{"compound": "graphite(0001)", "system": "one impact of a neutral 14 eV Ar atom, incident at 60° from the normal, on a line that passes 1.42 Å from C at the top and 1.17 Å from C at the top, slab at 0 K, depths below the host's highest atom, negative above it", "method": "r2SCAN molecular dynamics", "remark": "one trajectory, not a mean", "projectile dNN (t = 45.6 fs) [Å]": 2.20, "projectile dNN (t = 51.2 fs) [Å]": 2.22, "projectile dNN (t = 70.3 fs) [Å]": 2.58, "projectile dNN (t = 89.4 fs) [Å]": 3.04, "projectile dNN (t = 117.9 fs) [Å]": 3.54, "projectile dNN (t = 137 fs) [Å]": 3.84}
{"compound": "(Ga, F)-codoped Pbcn Hf₀.₅Zr₀.₅O₂ with 6.25% of the cations replaced by Ga and 3.12% of the anions by F", "system": "stress-free, one quasi-random Hf15Zr15Ga2O62F2 cell", "method": "r2SCAN+rVV10", "average AIM (Bader) charge of Ga [e]": 2.05, "average AIM (Bader) charge of Hf [e]": 2.74, "average AIM (Bader) charge of Zr [e]": 2.70, "average AIM (Bader) charge of O [e]": -1.36, "average AIM (Bader) charge of F [e]": -0.81}
{"compound": "a polycrystalline fluorite NiSi2 interconnect line with a 1 nm nonconducting liner", "system": "trench twice as deep as wide, 295 K, diffuse walls, grain length three times the conductor's width", "method": "PBEsol + a Boltzmann-Landauer line model", "remark": "not checked against measurements; some of the line model's inputs missed their lab checks; the grain boundaries' resistance may not be converged", "linear resistance (R per unit length) of the line in a 12 nm wide trench [Ω/μm]": 1350}
{"compound": "an adatom of Cl on free-standing monolayer h-BN", "method": "DFT-HSE06", "remark": "not checked against measurements", "defect formation energy in the neutral charge state, with the chemical potential set by Cl₂ gas [eV]": 0.97}
{"compound": "the (11-23)[1-100] symmetric tilt grain boundary in hcp Hf", "method": "PBEsol + Landauer transport", "remark": "the same calculation in r2SCAN missed its lab check", "RA product [fΩ m²]": 3.43, "mean electron reflectance [%]": 65.7, "G/A (Landauer) [×10¹⁵ S/m²]": 0.1918}
{"compound": "MoOCl₄ adsorbate on the Si termination of hexagonal MoSi₂(101̄1)", "method": "detailed balance with unit sticking on r2SCAN+rVV10//rev-vdW-DF2", "remark": "the same calculation in rev-vdW-DF2 missed its lab check on binding energies", "log10(kd/s⁻¹) for desorption at 200 °C": -21.8, "log10(kd/s⁻¹) for desorption at 300 °C": -14.8, "log10(kd/s⁻¹) for desorption at 400 °C": -10.0}
{"compound": "AlN(10-10), with one NH2 on each top Al and one H on each top N", "system": "reaction N-H* + SiMe3(NMe2) → N-SiMe3* + HNMe2 (first ligand exchange), 0.93 nm² cell", "method": "ωB97M-V//r2SCAN+rVV10", "remark": "r2SCAN+rVV10 missed its lab check on barriers", "energy barrier measured from the adsorbed state [eV]": 1.98, "ΔE‡ measured from the infinitely separated reactants [eV]": 1.35, "activation energy of the reverse reaction starting from the adsorbed products [eV]": 2.06, "Ea,overall incl. desorption (largest energy increase from any state to a later one) [eV]": 1.98}
{"compound": "RhH(PF₃)₂ on Rh(111)", "method": "rev-vdW-DF2", "remark": "a bond is so stretched that an adsorbate may be little more than its pieces; a ligand is bound by another atom than usual", "shortest bond from adsorbate Rh to surface Rh [Å]": 2.61, "d(P_ads–Rh_surf), shortest [Å]": 2.12, "d(H_ads–Rh_surf), shortest [Å]": 1.80, "d(Rh–P) in the adsorbate [Å]": 2.16, "longest fluorine-phosphorus bond length in the adsorbate [Å]": 1.62, "d(Rh–H) in the adsorbate [Å]": 1.66}
{"compound": "fluorinated m-ZrO₂(1̄11) with 18.0 F/nm²", "system": "ligand transfer F* + Ga(NMe2)3 → NMe2* + GaF(NMe2)2, which hands NMe2 to a top Zr atom (originally bonded to 5 F and 3 O), 1.33 nm² cell", "method": "transition-state theory on HSE06-D3(BJ)//r2SCAN+rVV10", "remark": "r2SCAN+rVV10 missed its lab check on barriers; a higher saddle may lie on the way; a lower path may exist; the products lie above the transition state; the starting site has a lower form; the surface is metastable, as it has a lower form", "log10 k_ads→TS (s⁻¹) at 150 °C, adsorbed state as reactant": 7.8, "log10 k_ads→TS (s⁻¹) at 250 °C, adsorbed state as reactant": 8.9, "log10 k_ads→TS (s⁻¹) at 350 °C, adsorbed state as reactant": 9.6}
{"compound": "Si(111):H with one H per top Si", "system": "etch step (*Si)Ge(OH)3 + HF(g) + H2O(g) → *SiH + GeF(OH)3(g) + H2O(g) (HF breaking the last Ge-Si back bond, with H2O as the proton's relay), 1.15 nm² cell", "method": "r2SCAN+rVV10", "lower bound on the magnitude of the transition-state imaginary frequency [1/cm]": 1016}
{"compound": "gaseous SeCl(OEt)", "system": "name: chloro(ethoxo)selenium", "method": "ωB97X-D3(BJ)", "distance between Se and Cl [Å]": 2.162, "distance between Se and O [Å]": 1.759, "Cl–Se–O interatomic angle [deg]": 100}
{"compound": "surface reaction CH₃OH_ads → CH₃_ads + OH_ads at the Al-terminated (001) surface of θ-CuAl₂", "method": "optB88-vdW//rev-vdW-DF2", "remark": "not checked against measurements", "surface reaction energy ΔE, each adsorbate in its own cell [eV]": -1.78}
{"compound": "removal of one neutral chlorine atom from gaseous MoCl₂(CO)⁻ to leave MoCl(CO)⁻", "method": "ωB97M-V//ωB97X-D3(BJ)", "remark": "not checked against measurements", "ΔE_diss(0 K) [eV]": 4.69}
{"compound": "freestanding corundum-type Al₂O₃ (α phase, R3̄c) nanosheet with (0001) faces and a thickness of 7 cation layers", "system": "indexed on a 4.8 × 4.8 × 13.0 Å cell, 2×2 cell, bare, doped with 1 Y for Al per 78 Å² cell, dopants in the middle layers", "method": "r2SCAN+rVV10", "remark": "not checked against measurements; the k-mesh can miss a band edge", "ionization potential (IP) at the face with the higher vacuum level [eV]": 6.68, "ionisation potential referenced to the lower of the two faces' vacuum levels [eV]": 6.30, "EA (higher-vacuum-level surface) [eV]": 1.61, "χ (surface with lower E_vac) [eV]": 1.23, "calculated electronic band gap (counting any surface states) [eV]": 5.07}
{"compound": "V₃B₄", "space_group": "Immm, #71", "method": "LAK", "remark": "not checked against measurements", "areal ballistic conductance for transport normal to the (001) plane [×10¹⁵ S/m²]": 0.716, "areal ballistic conductance for transport normal to the (100) plane [×10¹⁵ S/m²]": 0.887, "areal ballistic conductance for transport normal to the (010) plane [×10¹⁵ S/m²]": 0.783, "areal ballistic conductance for transport normal to the (110) plane [×10¹⁵ S/m²]": 0.796, "areal ballistic conductance for transport normal to the (101) plane [×10¹⁵ S/m²]": 0.880, "areal ballistic conductance for transport normal to the (011) plane [×10¹⁵ S/m²]": 0.778}
{"compound": "wet-chemical Si-Ge bond oxidation in SiGe (Si(GeH₃)(OH)₂-GeH₃ cluster) by aqueous H₂O₂ containing HF", "system": "3 further explicit waters, etchant at 1 mol/L, its parts already together, multistep oxidation", "method": "PBE0-D3(BJ)/SMD//B3LYP-D4", "remark": "this method missed its lab check", "complexation free energy at 25 °C (reactant complex minus separated reactants) [kJ/mol]": 5.9, "free energy of activation from the separated reactants to the first transition state at 25 °C (Si–O bond formation with 3 hydrogen transfers) [kJ/mol]": 77.9, "Gibbs energy of the addition intermediate at 25 °C measured from the isolated reactants [kJ/mol]": 56.0, "relative Gibbs energy of TS2 at 25 °C (forming Ge–O, breaking Si–Ge and O–O, transferring H, separated reactants = 0) [kJ/mol]": 74.8, "ΔG of the product complex vs. separated reactants (25 °C) [kJ/mol]": -447.2}
{"compound": "reaction Al(acac)(CH3)* → Al(acac)* + CH3* on Mo(321)", "system": "acac: acetylacetonate", "method": "rev-vdW-DF2", "remark": "this method missed its lab check", "activation energy from the adsorbed reactant [eV]": 0.20}
{"compound": "amorphous multicomponent oxide with In, Ga and Zn cations in a mole ratio of 4:1:1", "system": "O atom (bonded to 4 In at 2.14 to 2.34 Å), defect-free, quenched sample 4", "method": "LAK on r2SCAN geometries", "remark": "such values missed their lab check; a learned potential made the glass", "¹⁷O quadrupole coupling C_Q (eQV_zz/h) [MHz]": -2.33}
{"compound": "a-SiO₂ slab with 4.1 surface OH per nm²", "system": "reaction [C2HN3]H* + RuO4 → [C2HN3]ORuO2(OH)* at a full inhibitor layer of 1,2,4-triazole (bound by triazole + OH* → C2H2N3* + H2O; 3.4 per nm²), 1.45 nm² cell", "method": "r2SCAN+rVV10", "remark": "one patch of a glass that a learned potential made; the slab has a lower form", "reacting H···O separation at the transition state [Å]": 1.52, "reacting C···O separation at the transition state [Å]": 1.68, "reacting C···H separation at the transition state [Å]": 1.18}
{"compound": "gaseous CdF", "system": "name: cadmium monofluoride", "method": "binary-encounter-Bethe (BEB) theory on Hartree-Fock orbitals with an ωB97M-V threshold", "remark": "not checked against measurements", "peak electron-impact total ionization cross section (TICS) [Å²]": 5.16, "electron energy at the ionization cross section maximum [eV]": 100}
{"compound": "gas-phase ion-pair formation e⁻ + nBuNH2 → CH3CH2CH2CHNH2⁺ + H⁻ + e⁻", "system": "parent molecule: butylamine", "method": "CCSD(T)//ωB97X-D3(BJ)", "remark": "not checked against measurements", "0 K thermochemical threshold energy [eV]": 8.68}
{"compound": "amorphous multicomponent oxide with In, Ga and Zn cations in a mole ratio of 1:1:2", "system": "H atom (neighbours Zn at 1.69 Å (which has 3 O), Zn at 1.75 Å (4 O); nearest O at 2.57 and 2.82 Å) at an O vacancy holding one H (charge 0; as H on metal; the missing O was bonded to 1 In and 2 Zn; nearest metals In at 1.6 Å, Zn at 2.2 Å, Zn at 2.4 Å, Zn at 3.1 Å and Ga at 3.4 Å)", "method": "DFT-r2SCAN", "remark": "a learned potential made the glass; it may ionize in a larger cell; this form is never the stable one in HSE06", "l = 0 component of the spin population in the atom's PAW augmentation sphere [electrons]": 0.004}
{"compound": "amorphous Si₂N₂O network", "system": "reaction Si-N + HBr → Si-Br + H-N of one molecule with one Si-N bond, at one 1.75 Å bond picked as typical, with the attacked Si bonded to 2 O and 2 N, and the leaving N to 3 Si at angles of 131° and 132° to the bond, at the transition state", "method": "r2SCAN+rVV10", "remark": "a learned potential made the glass", "leaving-group distance d(Si–N_lg) at the attacked Si [Å]": 2.51, "Si–Br_mol distance at the attacked Si [Å]": 2.58, "d(Br_molecule–H_transferred) [Å]": 1.91, "N(leaving)–H(transferred) distance [Å]": 1.06}
{"compound": "SiCH₂CHCH₂ on the Si-terminated PtSi(011) surface (axes b < a < c)", "method": "rev-vdW-DF2", "d(C_ads–Si_surf), shortest [Å]": 1.93, "shortest bond from adsorbate Si to surface Si [Å]": 2.46, "d(Si_ads–Pt_surf), shortest [Å]": 2.50, "d(C–H) in the adsorbate [Å]": 1.10, "r_max(C–C), adsorbate-internal bonds [Å]": 1.56, "d(C–Si) in the adsorbate [Å]": 1.92}
{"compound": "180° DW on (112̄0) in wurtzite-type Al₀.₂₅₀Ga₀.₇₅₀N", "system": "the armchair inversion boundary, one random arrangement of 240 sites", "method": "r2SCAN+rVV10", "remark": "not checked against measurements", "domain wall energy per unit area [mJ/m²]": 378, "mean domain-wall motion barrier (rigid planar wall, one step) [mJ/m²]": 340}
{"compound": "pristine Cu(111)", "system": "full inhibitor layer of N,N-dimethylaniline (bound by PhNMe2 → C8H10N* + ½ H2), 1.48 nm² cell, 2.0 molecules per nm²", "method": "RPBE//r2SCAN+rVV10", "remark": "r2SCAN+rVV10 missed its lab check on layers' densities and losses; the full layer is unfavourable at 200 °C and 100 Pa; this layer may not form", "mean reaction energy, ΔE_rxn, per molecule [eV]": 1.65, "reaction energy for returning the most weakly bound molecule to the layer [eV]": 1.51}
{"compound": "a (100) superlattice of rutile TiO2 and SnO2", "system": "5 and 1 cation planes in turn, stress-free, space group P2/m", "method": "r2SCAN+rVV10", "remark": "not checked against measurements; the rutile cell can't hold a distortion that may lower it", "O weight at the valence band maximum (VBM)": 0.98, "CBM Ti fraction": 0.92, "CBM O fraction": 0.05}
{"compound": "zinc-blende AlAs", "space_group": "F-43m", "system": "Sn on As's site, with the pure elements as reservoirs", "method": "DFT-HSE06", "remark": "not checked against measurements", "E_form (EF at midgap) [eV]": 2.68, "most stable charge state with the Fermi level at midgap [e]": -1, "defect formation energy at the valence band maximum (q = +1) [eV]": 2.61, "defect formation energy at the valence band maximum (q = 0) [eV]": 2.90, "defect formation energy at the valence band maximum (q = -1) [eV]": 3.73}
{"compound": "Ti₃AlC(001)/monoclinic HfO₂(001)/Ti₃AlC(001)", "system": "O atom (bonded to 3 Hf at 2.04 to 2.21 Å; 3.1 Å from the defect's centre; 4.3 Å into the monoclinic HfO2(001) from the electrode's outer plane) at Al on Hf's site (2.8 Å into the monoclinic HfO2(001) from the electrode's outer plane) in a stack", "method": "r2SCAN ΔSCF", "remark": "atoms' shifts narrowly missed their lab check; one small model of the interface; the stack's own moments are left out; the oxide's binding energies are probably too high", "O 1s binding energy relative to the Fermi level, calibrated to one measured line [eV]": 531.32}
{"compound": "Ir", "space_group": "Fm3̄m, #225", "system": "under a constant hydrostatic tension of 2 GPa, in shear on (111) along [11-2], other stresses relaxed, stress and strain counted from the hydrostatic state", "method": "DFT-r2SCAN", "remark": "not checked against measurements; approximate; only a few wavevectors were tested", "ideal strength (true stress, limited by phonon instability) [GPa]": 18.0, "critical engineering shear strain γc for the first lattice instability [%]": 10.9}
{"compound": "gas-phase ion-pair formation e⁻ + AlMe2Br → AlMeBr⁺ + CH3⁻ + e⁻", "method": "PBE0-D3(BJ)//ωB97X-D3(BJ)", "remark": "not checked against measurements", "0 K thermochemical threshold energy [eV]": 10.36}
{"compound": "4H-SiC", "space_group": "P63mc", "system": "B on Si's site next to interstitial O, in its lowest form at each charge", "method": "DD-r2SCAN", "remark": "not checked against measurements", "relaxation volume in charge state -1 with the Fermi level at the valence band maximum [Å3]": 3.3, "Ω_rel for q = -1 with EF at the conduction-band minimum [Å3]": 2.8, "slope of defect formation energy vs. (001) biaxial tensile strain, charge state -1, Fermi level at VBM [meV/%]": -135, "dE_f/dε for uniaxial stress ∥ [100] (ε > 0 in tension, q = -1, EF = E_VBM, min. over orientations) [meV/%]": -120, "upper limit over orientations of the formation energy vs. tensile strain slope, uniaxial stress along [100], charge -1, Fermi energy at the valence band edge [meV/%]": 77}